Calculated properties

[MS-B86bl] Hf2TiSiC4 (P3m1), point defect Ta_Ti, 1 in 4 (remark: doubtful): net μ_spin per cell = 0.253 μB, maximum local spin moment = 0.023 μB
[optB88-vdW] ScAuZnAl (F-43m), (110) surface plane, 9.1 Å film: E_vac − EF = 4.42 eV
[PET-MAD-S 1.6 (machine-learned potential)] LaAsP (P2_1/c): ΔHf = -1.23 eV per atom
[r2SCAN meta-GGA] Cr5S8 (C2/m), point defect P_S (site 2 of 3), 1 in 16 (remark: not the ground state): DOS within ~0.4 eV of EF = 0.251 states/eV per atom, spin polarization around the Fermi energy = 88.06 %, net μ_spin per cell = 27 μB, maximum local spin moment = 2.956 μB
[r2SCAN meta-GGA] Ta2Ir2Au (P4/mbm): unit-cell edge length a = 7.604 Å, cell parameter along the c axis = 2.922 Å
[PBEsol+DMFT] Cr3Ru (P4/mmm): maximum dynamically screened moment of a d shell in the paramagnetic state = 0.393 μB, largest instantaneous d-shell magnetic moment = 2.022 μB
[rMS-RPBEl] Hf2Ta2V3C7 (R-3m) (remark: doubtful: it includes the strain energy of another functional's geometry): ΔHf = -0.61 eV per atom
[r2SCAN meta-GGA] ordered Na0.5Li0.5TaS2 (P-3m1), neutral point defect Ta_Na, 72-atom cell: computed max. energy gap near EF = 0.298 eV, computed ε(lowest unoccupied) − ε(highest occupied) = 0.298 eV
[r2SCAN meta-GGA] BaSr2AlO (P4/mmm): DOS within ~0.4 eV of EF = 0.671 states/eV per atom
[DFT (PBEsol)] CrMnAl2 (P4mm) (remark: without LO-TO splitting): ω_max(Γ) = 439 1/cm
[DFT (PBEsol)] Sc2TaNbGe2 (P-4m2): ΔHf = -0.67 eV per atom
[r2SCAN meta-GGA] alpha-AgGaO2 (R-3m), point defect Pd_Ga, 1 in 7: unit-cell edge length a = 3.012 Å, cell parameter along the c axis = 18.68 Å, ⟨d⟩ from the doped site to its 6 NNs = 2.088 Å, change in average atomic volume = 1.673 %
[r2SCAN+rVV10] LaNiCu2 (P-1), (001) surface plane, 12.0 Å film: DOS within ~0.2 eV of EF = 0.571 states/eV per atom
[DFT-LDA] Y5NiAu4 (P4/mmm), (110) surface plane, 7.5 Å film (remark: doubtful: it includes the strain energy of another functional's geometry): E_surf = 1.41 J m-2
[r2SCAN+SOC] BaSbAs (P3m1), (11-20) surface, 7.2 Å film: DOS within ~0.2 eV of EF = 0.433 states/eV per atom
[HSEsol] ZnGaSnSb3 (Imm2), neutral Sb-on-Sn antisite, 30-atom cell: DOS within ~0.4 eV of EF = 0.102 states/eV per atom